DFT results

We ran HISS on interstitial O near the interface of SiO2 on the polar faces of 4H-SiC (4.6 Å into the 4H-SiC from interface 1, the Si face, (0001), of 4H-SiC against SiO2, bonded to 1 C + 1 Si at charge 0, bonded to 3 Si at charge -2) (remark: one site in one model; a metastable level in HSE06; a charge may be bound only by the small cell; the same calculation in HSE06 missed its lab check) and found that its Fermi level above the 4H-SiC VBM at which charge states -1 and -2 have equal formation energy is 2.66 eV.

When an In atom (bonded to 4 O; to 5 O without the defect; 2.33 Å from the defect) at an O vacancy (charge +2; the missing O was bonded to 2 In and 2 Zn; nearest metals In at 2.2 Å, Zn at 2.2 Å, In at 2.3 Å, Zn at 2.8 Å and Zn at 3.4 Å) in amorphous In-Zn-O with In:Zn = 1:2 is calculated with HSE06 on r2SCAN geometries (remark: such values missed their lab check, which had only other elements; a learned potential made the glass), the ¹¹⁵In quadrupolar coupling constant C_Q is -278 MHz.